Calculated properties

| Formula | Theory | Interface energy [J/m²] |
|---|---|---|
| Ta on GaSb(110) | r²SCAN | 0.875 |